DFT results

PtNi₈La₂Ca (R3̄m) by r2SCAN => quadrupole coupling size (La) 12.4 MHz, highest NQR line (La) 2.65 MHz
AlCu₄Sc₂La (R3̄m) by r2SCAN => quadrupole coupling size (Sc) 22.3 MHz, highest NQR line (Sc) 4.79 MHz, field gradient Vzz (Al) -1.26 ×10²¹ V/m², field gradient's asymmetry (Al) 0.00, quadrupole coupling size (Al) 4.47 MHz, highest NQR line (Al) 1.34 MHz
AlInCa₂Se₅ (Cmc2₁) by r²SCAN+rVV10 => quadrupole coupling size (Al) 4.44 MHz, highest NQR line (Al) 1.25 MHz
GaIrNi₂ (P4/mmm) by r2SCAN => quadrupole coupling size (Ga) 18.1 MHz, highest NQR line (Ga) 9.07 MHz
CuPd₃Cr (C2/c) by r2SCAN => quadrupole coupling size (Cu) 10.6 MHz, highest NQR line (Cu) 5.49 MHz
InAg₂Se₂S (Cc) by r²SCAN+rVV10 => quadrupole coupling size (S) 6.82 MHz, highest NQR line (S) 3.45 MHz
MoNbTi₂ (Cmcm) by r2SCAN => quadrupole coupling size (Nb) 40.2 MHz, highest NQR line (Nb) 6.53 MHz, field gradient Vzz (Mo) 10.2 ×10²¹ V/m², field gradient's asymmetry (Mo) 0.47, quadrupole coupling size (Mo) 5.42 MHz, highest NQR line (Mo) 1.56 MHz
MnNaSeS (Pmmn) by r2SCAN => quadrupole coupling size (Mn) 23.6 MHz, highest NQR line (Mn) 6.95 MHz, field gradient Vzz (Se) -16.7 ×10²¹ V/m², field gradient's asymmetry (Se) 0.15, field gradient Vzz (S) -2.37 ×10²¹ V/m², field gradient's asymmetry (S) 0.37
CrCe₂Cs₂Se₆ (C2/m) by r²SCAN+rVV10 => quadrupole coupling size (Cr) 3.97 MHz, highest NQR line (Cr) 2.03 MHz
ScGe (I4₁/amd) by r2SCAN => quadrupole coupling size (Ge) 44.7 MHz, highest NQR line (Ge) 7.45 MHz
BaCl₂·H₂O (Pnma) by r2SCAN => quadrupole coupling size (O) 8.82 MHz, highest NQR line (O) 2.41 MHz
BaNdCo2O5 (P4/mmm) by r²SCAN+U => quadrupole coupling size (Co) 49.9 MHz, highest NQR line (Co) 10.7 MHz
VTi₂Si₆ (C222) by r2SCAN => quadrupole coupling size (V) 1.83 MHz, highest NQR line (V) 0.388 MHz
EuNaAs₂O₇ (C2) by r2SCAN => quadrupole coupling size (As) 100 MHz, highest NQR line (As) 50.2 MHz
ZnSr₂SbP (P2₁/m) by r²SCAN+rVV10 => quadrupole coupling size (Sb) 94.3 MHz, highest NQR line (Sb) 26.2 MHz, field gradient Vzz (P) -3.64 ×10²¹ V/m², field gradient's asymmetry (P) 0.94
NbBaCsSe₄ (P2₁/m) by r²SCAN+rVV10 => quadrupole coupling size (Ba) 37.2 MHz, highest NQR line (Ba) 20.9 MHz, field gradient Vzz (Nb) -3.46 ×10²¹ V/m², field gradient's asymmetry (Nb) 0.04, quadrupole coupling size (Nb) 26.8 MHz, highest NQR line (Nb) 4.46 MHz
Ag₂BaNa₂Sb₂ (R3̄m) by r²SCAN+rVV10 => quadrupole coupling size (Sb) 132 MHz, highest NQR line (Sb) 39.5 MHz
K2Mg(SeO4)2·6H2O (P21/c) by r2SCAN => quadrupole coupling size (Mg) 5.62 MHz, highest NQR line (Mg) 1.67 MHz, field gradient Vzz (Se) -1.71 ×10²¹ V/m², field gradient's asymmetry (Se) 0.63
Sn₂Ru₂SrB (P4/mmm) by r2SCAN => quadrupole coupling size (Ru) 49.0 MHz, highest NQR line (Ru) 14.0 MHz, field gradient Vzz (Sn) 5.30 ×10²¹ V/m², field gradient's asymmetry (Sn) 0.00, field gradient Vzz (B) 1.99 ×10²¹ V/m², field gradient's asymmetry (B) 0.00
C₁₄H₁₂N₂NiO₄ (P2₁/c) by r²SCAN+rVV10 => quadrupole coupling size (Ni) 75.6 MHz, highest NQR line (Ni) 38.5 MHz
Ni(C2H8N2)(C2O4) (C2/m) by r²SCAN+rVV10 => quadrupole coupling size (Ni) 21.4 MHz, highest NQR line (Ni) 10.7 MHz, field gradient Vzz (O) -10.7 ×10²¹ V/m², field gradient's asymmetry (O) 0.67, quadrupole coupling size (O) 6.64 MHz, highest NQR line (O) 1.85 MHz
Zn₂Rh₄TiHf (P4/mmm) by r2SCAN => quadrupole coupling size (Ti) 0.591 MHz, highest NQR line (Ti) 0.127 MHz, field gradient Vzz (Rh) 0.30 ×10²¹ V/m², field gradient's asymmetry (Rh) 0.61
KBaYB6O12 (R3) by r2SCAN => quadrupole coupling size (Ba) 41.3 MHz, highest NQR line (Ba) 20.7 MHz, field gradient Vzz (Y) -6.71 ×10²¹ V/m², field gradient's asymmetry (Y) 0.00
SrSb2Se4 (Cmcm) by r²SCAN+rVV10 => quadrupole coupling size (Sb) 58.2 MHz, highest NQR line (Sb) 17.4 MHz
LiK₂BS₃ (C2) by r2SCAN => quadrupole coupling size (B) 2.31 MHz, highest NQR line (B) 1.16 MHz
C₁₄H₁₉NO (P2₁) by r²SCAN+rVV10 => quadrupole coupling size (N) 4.61 MHz, highest NQR line (N) 3.71 MHz
TaCa₂N₃ (Cmc2₁) by r2SCAN => quadrupole coupling size (Ta) 1846 MHz, highest NQR line (Ta) 396 MHz
Pd₆Sr₂BP (R3̄m) by r2SCAN => quadrupole coupling size (B) 0.277 MHz, highest NQR line (B) 0.139 MHz, field gradient Vzz (P) -3.42 ×10²¹ V/m², field gradient's asymmetry (P) 0.00
Cu₄Mg₈Ca (I4/mmm) by r2SCAN => quadrupole coupling size (Cu) 11.0 MHz, highest NQR line (Cu) 5.74 MHz
Sr3Ti2VO9 (C2/m) by r²SCAN+U => quadrupole coupling size (V) 4.28 MHz, highest NQR line (V) 0.918 MHz
GaPtPd₂ (P4/mbm) by r2SCAN => quadrupole coupling size (Ga) 24.7 MHz, highest NQR line (Ga) 12.4 MHz
Pd2HfGa (P63/mmc) by r2SCAN => quadrupole coupling size (Hf) 1225 MHz, highest NQR line (Hf) 263 MHz, field gradient Vzz (Ga) 11.6 ×10²¹ V/m², field gradient's asymmetry (Ga) 0.00, quadrupole coupling size (Ga) 48.0 MHz, highest NQR line (Ga) 24.0 MHz